| formula | space group | case | theory | remark | result |
|---|---|---|---|---|---|
| tungsten carbide (WC) | P-6m2 | structure type WC, uniaxial strain ⊥ (0001), laterally clamped | r2SCAN | - | initial uniaxial-strain modulus 999 GPa |
| Si(111), with one H on each top Si atom | - | surface Si atom (bonded to H and 3 Si; 0.9 Å below the adsorbate-free surface's top heavy atom) beside reacted SOCl2 (split into ClOS (on Si) and Cl (on Si)), coverage 0.87 per nm² | PBEsol ΔSCF on r2SCAN+rVV10 geometries | its lab check passed, but had no case like this; other products may be lower | Si 2p3/2 binding energy (referenced to the vacuum level of the adsorbate-free surface, calibrated to one measured line) 104.17 eV; Si 2p3/2 CLS relative to the substrate component 0.05 eV |
| Cl_O in amorphous In-Ga-Zn-O (In:Ga:Zn = 4:1:1) | - | mean of the values at the individual sites | HISS | a learned potential made the glass; not checked against measurements; the sites that gave a value needn't be typical | energy of reaction of ½Cl2 with the oxygen vacancy of charge +2 to give a filled site of charge +1 (Fermi level at the bottom of the conduction band, negative if energetically favourable) -1.73 eV |
| β-Ga2O3 | C2/m | In on Ga's site next to Li on Ga's site, charge -1, spin 1/2, on the Ga site with 4 O at a mean 1.84 Å and the Ga site with 6 O at a mean 2.00 Å, about C1 symmetry, nucleus: In with 6 O at 2.06 to 2.21 Å, part of the defect, 2.17 Å from the atom with the most spin | PBEsol on HSE06 geometries | the isotropic part lacks core polarization | ¹¹⁵In isotropic hyperfine constant -110 MHz; ¹¹⁵In dipolar hyperfine coupling T (A∥ = A_iso + 2T) -2.12 MHz |
| HZO (HfZrO4) | P-1 | Fe at the Zr position (Fe_Zr), alloy with an ordered atomic arrangement | r2SCAN | this charge state isn't settled | Fe local moment for q = +1 (PAW sphere) 2.65 Bohr magnetons; Fe local moment for q = 0 (PAW sphere) 3.44 Bohr magnetons; Fe local moment for q = -1 (PAW sphere) 4.11 Bohr magnetons; Fe local moment for q = -2 (PAW sphere) 3.65 Bohr magnetons |
| zinc-blende ZnS | F-43m | Ga on Zn's site, with the pure elements as reservoirs | rev-vdW-DF2 with HSE06 band edges | not checked against measurements | formation energy for E_F in the middle of the band gap 0.45 eV; favored charge state for the Fermi level at the gap center 1 e |
| gaseous AsH2(OtBu) | - | name: (tert-butoxy)arsine | binary-encounter-Bethe (BEB) theory on G0W0 levels//ωB97X-D3(BJ) | not checked against measurements | electron energy at the ionization cross section maximum 72 eV |
| NH2-functionalized α-cristobalite SiO2(101) (4.9 groups/nm²) | - | surface N atom (bonded to 3 H and Si; donating an H bond to Cl, donating an H bond to N; level with the adsorbate-free surface's top heavy atom) beside reacted HCl (split into Cl (with no bond to the surface) and H (on N)), adsorbate coverage of 0.61 per nm² | PBEsol ΔSCF on r2SCAN+rVV10 geometries | its lab check passed, but had no case like this; one of several forms of this termination; the surface is metastable, as it has a lower form; other products may be lower | N 1s binding energy (referenced to the vacuum level of the adsorbate-free surface, calibrated to one measured line) 405.04 eV |
| adsorbed SiH3SiH2 on tetragonal WSi2(112) (Si termination, 16.9 F/nm² preadsorbed) | - | 1.24 nm² surface supercell | optB88-vdW//rev-vdW-DF2 | the same calculation in rev-vdW-DF2 missed its lab check on clean surfaces; the surface itself rearranges; the layer rearranges into a lower form than its reference; may include a further rebuilding of the surface | formation energy with SiH4(g) and H2(g) as reference states 0.38 eV; ΔΔE_ads vs. clean surface (positive = weaker binding) 1.35 eV |
| clean Ge(100) surface with the p(2×2) buckled-dimer reconstruction | - | one impact of a neutral 15 eV Ar atom, straight down the normal, aimed 1.00 Å off the Ge atom sitting 1.6 Å below the top and 1.57 Å off the Ge atom sitting 3.0 Å below the top, slab at 0 K, depth measured downward from the host's highest atom, negative above | r2SCAN molecular dynamics | one trajectory, not a mean | net potential-energy increase ΔE_p after 252.5 fs 6.79 eV; net potential-energy increase ΔE_p after 546.5 fs 4.80 eV |
| In at the Σ7 (0001) twist boundary in hexagonal close-packed Ru | - | Γ = 1/1.33 atoms/nm² | r2SCAN | only its sign was checked against measurements | change in ideal work of separation per segregant atom, Rice-Wang thermodynamic model, segregant at its most favourable site on either fracture surface (negative if embrittling) -1.72 eV; solute-induced change in work of separation, with the solute at its most stable site on either fracture surface -0.21 J/m^2 |
| fluorinated m-HfO2(-111) slab with 18.3 F atoms per nm² of surface | - | O atom (bonded to Mo) of intact adsorbed MoOCl4, adsorbate coverage of 0.76 per nm² | PBEsol ΔSCF on r2SCAN+rVV10 geometries | its lab check passed, but had no case like this; the surface is metastable, as it has a lower form | O 1s binding energy (referenced to the vacuum level of the adsorbate-free surface, calibrated to one measured line) 537.94 eV; O 1s CLS relative to the substrate component 0.10 eV |
| amorphous In-Ga-Zn-O (In:Ga:Zn = 1:2:1) | - | In atom (bonded to 5 O and 1 H; to 6 O without the defect; 1.99 Å from the defect) at an O vacancy holding two H (charge +2; as one H on metal and a hydroxyl; the missing O was bonded to 2 In, 1 Ga and 1 Zn; nearest metals Zn at 2.0 Å, In at 2.2 Å, In at 2.3 Å, Ga at 2.5 Å and In at 3.4 Å) | r2SCAN | such values missed their lab check, which had only other elements; a learned potential made the glass | ¹¹⁵In nuclear quadrupole coupling constant (C_Q) 165 MHz; electric field gradient asymmetry parameter 0.39 |
| gallium(III) arsenide (GaAs) | F-43m | perfect 0° (screw) dislocation, Burgers vector 1/2⟨110⟩, line along ⟨110⟩, core structure: glide set, reconstructed with a double period, dipole array with cores 20 Å apart | r2SCAN | this method missed its lab check; the lowest core is split in two, so its energy depends on the cell | excess core energy per unit length over the most stable r2SCAN core structure 0.035 eV/Å |
| orthorhombic (Pca2_1) ZrO2(001) ferroelectric capacitor with Ti-terminated TiN(111) electrodes at zero bias | - | 8 cation planes thick, rock-salt TiN strained to fit the film, abrupt single-domain model, polarization counted from cubic fluorite, with 1/2 N added for each outermost cation at its top interface, polarized away from the top interface | r2SCAN+rVV10 | not checked against measurements; a band edge is near the Fermi level in r2SCAN+rVV10, so carriers may spill into the film | P_z(film center)/P_z(bulk) 83 % |
| reaction MoO(acac)2(OH)* → MoO2(acac)2* + H* on Mo(111) | - | acac: acetylacetonate | rev-vdW-DF2 | the barrier may be far too high, as the path may not begin at the reactant's lowest pose | breaking O-H bond distance at the TS 1.25 angstrom; ν_imag of the transition state (magnitude, slab frozen) 1383 cm^-1; net charge on the adsorbate at the saddle point (Bader partitioning) -3.28 e; change in forward activation energy on including zero-point energy -0.18 eV |
| amorphous In-Ga-Zn oxide (In:Ga:Zn = 2:3:1) | - | metal atom (of those within 4 Å) whose 1s level changes most at an O vacancy (charge +2) | HSE06 ΔSCF on r2SCAN geometries | not checked against measurements; a learned potential made the glass; without the cell's charged background, about 0.2 eV higher per unit of positive charge; some sites include a lasting rearrangement of the glass | ΔE_B(In 3d) relative to the In average in the defect-free film (mean of the 4 sites coordinated to 4 O) 0.66 eV; ΔE_B(In 3d) relative to the In average in the defect-free film (mean of the 9 sites coordinated to 5 O) 0.52 eV; Zn 2p BE shift vs. the defect-free film's Zn mean (average of 4 Zn sites) 0.44 eV; lowest Zn 2p chemical shift from the mean zinc binding energy in the defect-free film (4 sites where the atom is zinc) 0.01 eV; XPS binding-energy shift of Zn 2p from the zinc average in the defect-free film (highest value among 4 sites where the probed atom is Zn) 0.96 eV |
| solid Fe(C11H16N)2 | - | molecular crystal, space group P21212, 2 formula units per primitive cell | rev-vdW-DF2 | - | crystal density 1.337 g/cm³; minimum cell length 6.726 angstrom; lattice constant along the cell axis of intermediate length 10.248 angstrom; longest lattice parameter 13.710 angstrom; lowest zone-centre optical phonon wavenumber 27 cm^-1 |
| cubic diamond (carbon) | - | interstitial Cu (Cu_i), net charge -2, 1 unpaired e⁻, 1E20 defects/cc, free-carrier scattering omitted | HSE06 (partly with r2SCAN force constants) + T-matrix and Boltzmann transport | the same calculation in r2SCAN missed its lab check on dopants that give free carriers; leaves out scattering by the defect's spin or reorientation; from a small supercell, whose images affect the defect strongly | decrease in the lattice contribution to the thermal conductivity at room temperature 86 %; 1/κ_defective − 1/κ_pristine at room temperature 2.3 m K/kW |
| adsorbate-free Ir(111) | - | C atom (bonded to 3 H and C; one of 4 alike) of intact adsorbed SiH2(NEt2)2, adsorbate coverage of 0.63 per nm² | PBEsol ΔSCF on r2SCAN+rVV10 geometries | its lab check passed, but had no case like this; at best metastable, as a reacted form is lower | C 1s BE (vs. E_F, one-point calibration to experiment) 284.10 eV |
| rutile germania | P42/mnm | Mo at the Ge position (Mo_Ge), total magnetic moment 0 μB for q = +2 and 1 μB for q = +1 | HISS | such values missed their lab check | full width at half maximum of the emission band at 0 K for electron capture at charge +2 0.60 eV |
| the reaction Ti(N(CH3)2)3(Cp)* → Ti(N(CH3)2)2(Cp)* + N(CH3)2* on Si-terminated C54-TiSi2(111) precovered with 8.8 Si per nm² | - | 1.82 nm² cell | harmonic transition-state theory on optB88-vdW//rev-vdW-DF2 | the same calculation in rev-vdW-DF2 missed its lab check on clean surfaces' barriers; the surface itself rearranges; the search may have missed a lower arrangement of the layer; may be too fast, as any rise to the separated fragments isn't counted | log10 k_fwd (s⁻¹) at 200 °C 7.6; log10 k_fwd (s⁻¹) at 300 °C 8.5; log10 k_fwd (s⁻¹) at 400 °C 9.1; common logarithm of the reaction probability per molecule striking the surface from the gas at 300 °C 0.0 |
| α-Al2O3(0001) surface without adsorbates | - | band of the symmetric Si-C stretch of CH3 bonded to Si (one mode per cell) at the reacting site after the step SiMe2(NMe2)2 → SiMe2(NMe2)* + NMe2*, 1.4 nm² supercell | r2SCAN+rVV10 | other bonds also changed, which the equation doesn't show; the product may have lower forms | average bond length for the stretching mode 1.843 angstrom; bond-projected interatomic force constant in Cartesian coordinates 15.9 eV/Å²; relative weight of the specified vibration in the band 61 % |
| Ta(NH2)I4* decomposition to TaI4* and NH2* over the N-terminated (10-11) facet of epsilon-TaN | - | - | harmonic transition-state theory on RPBE//rev-vdW-DF2 | the barrier may be far too high, as the path may not begin at the reactant's lowest pose; only an estimate, as no saddle converged | log10 k_fwd (s⁻¹) at 200 °C 2.2; log10 k_fwd (s⁻¹) at 300 °C 4.1; log10 k_fwd (s⁻¹) at 400 °C 5.5; common logarithm of the rate constant of the back reaction in s⁻¹ per site, at 300 °C and unit coverages -1.1 |
| amorphous In-Ga-Zn-O (In:Ga:Zn = 1:4:1) | - | O atom (bonded to 1 In, 1 Ga and 2 Zn; 3.93 Å from the defect) at interstitial H (charge -1; as H on metal; nearest metals Ga at 1.6 Å, Ga at 1.8 Å, Zn at 2.8 Å, Ga at 3.1 Å and In at 3.2 Å) | HSE06 on r2SCAN geometries | such values missed their lab check; a learned potential made the glass; usually not the lowest form at this charge | nuclear quadrupole coupling constant C_Q of ¹⁷O 3.46 MHz |
| wurtzite GaN | P63mc | Fe on Ga's site next to Ge on Ga's site, net spin 5 μB at charge +1 and 4 μB at charge 0 | DD-r2SCAN + one-dimensional multiphonon theory with HSE06 coupling | other routes probably dominate; such values missed their lab check badly, and real capture can be far faster | electron-capture cross section of the +1 charge state at room temperature, direct multiphonon process 5.1e-17 cm² |
| AlN(10-10), with one F on each top Al and one H on each top N | - | N atom (bonded to 2 C and Hf; one of 3 alike) of intact adsorbed Hf(NMe2)4, adsorbate coverage of 1.08 per nm² | r2SCAN on r2SCAN+rVV10 geometries | - | atoms-in-molecules (AIM) charge on N in the ground state -1.29 e; Bader charge of N with the core hole (hole charge included) -1.19 e; increase in the adsorbate's Bader electron population with the core hole (an overestimate of the charge transfer) 0.12; difference between the highest and lowest initial-state N 1s shifts of like atoms 0.13 eV |
| zinc(II) selenide (ZnSe) | - | In–vacancy defect pair (In_Zn–V_Se), charge -1, atom: In with 3 Zn at 2.73 to 3.24 Å and 3 Se at 2.79 to 3.05 Å, part of the defect | r2SCAN | - | QTAIM atomic charge of In in the ground state 0.64 e |
| monoclinic ZrO2 | P21/c | Ti on Zr's site next to interstitial O, charge -2 | r2SCAN | such values missed their lab check | initial-state O 1s core-level shift ΔE_B with respect to the perfect crystal for the atom at 4.4 Å from the defect centre -0.47 eV |
| bare (110)-oriented surface of rutile-structured TiO2 | - | C atom (in C2H6Al; bonded to 3 H and Al; C-Al 1.95 Å) of the adsorbed product of the step AlMe3 → AlMe2* + Me*, adsorbate coverage of 0.87 per nm² | HSE06 ΔSCF on r2SCAN+rVV10 geometries | not checked against measurements; the product may have lower forms | C 1s binding energy shift relative to C bonded to 3 H and Al in gas-phase trimethylaluminum -0.99 eV |
| fluorinated bixbyite In2O3(111), with 10.1 F per nm² | - | recoil ejection of InF from the surface, 11.77 eV recoil along the outward surface normal applied to InF as a unit, bridging ligands included, 2 In-O, 3 In-F and 1 F-In surface bonds, In 1.32 Å beneath the topmost atom, 1.78 nm² supercell, T = 0 K, single MD trajectory | r2SCAN molecular dynamics | - | outgoing polar angle θ_out of InF4 at the point of escape 13 degrees; E_∥ of InF4 as it clears the surface 0.12 eV; internal (rotational + vibrational) kinetic energy of the ejected InF4 as it comes clear 1.10 eV; slab KE as the InF4 fragment clears the surface 0.67 eV; maximum substrate atom displacement at the moment of InF4 escape 0.58 angstrom |
| PZO (PbZrO3) | Pbam | As at the O position (As_O), 4e site, 2 Zr + 2 Pb neighbors, mean distance 2.33 Å | HSE06 | the host's gap is unsure; not checked against measurements | trap level E_t − E_v (+5/+4) 1.80 eV; trap depth E_c − E_t (+5/+4) 2.12 eV |